Calculated properties

According to r²SCAN, V2MnGa in Immm has a V–Mn nearest-neighbor distance of 2.58 Å and a Mn–Ga nearest-neighbor distance of 2.61 Å.
According to r2SCAN+rVV10, Ag2Sn3I8 in C2/m has an Ag–I nearest-neighbor distance of 2.76 Å and a Sn–I nearest-neighbor distance of 3.15 Å.
At the r²SCAN level, Ti3Mo in Immm shows a Ti–Mo nearest-neighbor distance of 2.59 Å.
At the r²SCAN level, Hf2InP in R-3m shows a Hf–P nearest-neighbor distance of 2.51 Å and a Hf–In nearest-neighbor distance of 3.10 Å.
At the r²SCAN level, ScNiGe2 in Immm shows a Ni–Ge nearest-neighbor distance of 2.30 Å and a Sc–Ge nearest-neighbor distance of 2.79 Å.
At the r²SCAN level, La5PdSn2 in Pbam shows a La–Pd nearest-neighbor distance of 2.96 Å and a La–Sn nearest-neighbor distance of 3.32 Å.
At the r2SCAN+rVV10 level, Rb2LaPuTe4 in P2/m shows a Pu–Te nearest-neighbor distance of 3.17 Å, a La–Te nearest-neighbor distance of 3.23 Å and a Rb–Te nearest-neighbor distance of 3.62 Å.
At the r²SCAN level, Ra5HO4 in C2/m shows a Ra–O nearest-neighbor distance of 2.73 Å and a Ra–H nearest-neighbor distance of 2.95 Å.
At the r²SCAN level, LaY2Ag in P4mm shows an Y–Ag nearest-neighbor distance of 3.10 Å, a La–Ag nearest-neighbor distance of 3.37 Å and a first-neighbor distance r(Y–Y) of 3.56 Å.
At the r²SCAN level, Sc2PtAl3 in R-3m shows a Pt–Al nearest-neighbor distance of 2.62 Å and a Sc–Al nearest-neighbor distance of 3.06 Å.
At the r2SCAN+rVV10 level, RbZn2InCl6 in C2/c shows a Zn–Cl nearest-neighbor distance of 2.24 Å, an In–Cl nearest-neighbor distance of 2.89 Å and a Rb–Cl nearest-neighbor distance of 3.25 Å.
According to r²SCAN, Ca2Al3Si in R-3m has a first-neighbor distance r(Al–Al) of 2.75 Å, an Al–Si nearest-neighbor distance of 2.80 Å and a Ca–Si nearest-neighbor distance of 3.23 Å.